{"compound": "BaSrLiReO6", "space_group": "F-43m", "system": "W substituting for Re, 1 in 4", "method": "PET-OMAD-S+D3(BJ) (machine-learned potential)", "substitution energy E_sub [eV]": -1.20}
{"compound": "C15 HfFe2", "space_group": "Fd-3m", "system": "Zn substituting for Fe, 1 in 16", "method": "SevenNet-l3i5 (machine-learned potential)", "substitution energy E_sub [eV]": 0.45}
{"compound": "W4SSe7", "space_group": "Pm", "system": "P substituting for Se (site 2 of 7), 1 in 14", "method": "r2SCAN+D3(BJ)", "substitution energy E_sub [eV]": 1.29}
{"compound": "trigonal HgCdMgS3", "space_group": "P3m1", "system": "Hg-site Ga (GaHg), site fraction 1/4", "method": "DFT-PBEsol", "substitution energy E_sub [eV]": -0.46}
{"compound": "WGeSi", "space_group": "Cm", "system": "Al substituting for Ge (site 2 of 5), 1 in 15", "method": "DFT-PBE", "substitution energy E_sub [eV]": -0.76}
{"compound": "orthorhombic HgCd3S2Se2", "space_group": "Pmm2", "system": "Se-site I (ISe) (next to 2 Cd and 2 Hg), site fraction 1/8", "method": "PET-MAD-S 1.6 (machine-learned potential)", "substitution energy E_sub [eV]": 0.09}
{"compound": "LaB6", "space_group": "Pm-3m", "system": "Ca substituting for La, 1 in 4", "method": "LAK", "remark": "doubtful: it includes the strain energy of another functional's geometry", "substitution energy E_sub [eV]": 1.00}
{"compound": "alpha-germanium telluride", "space_group": "R3m", "system": "Ge-site Sb (SbGe), site fraction 1/16", "method": "DFT (LDA)", "remark": "doubtful: it includes the strain energy of another functional's geometry", "substitution energy E_sub [eV]": 0.37}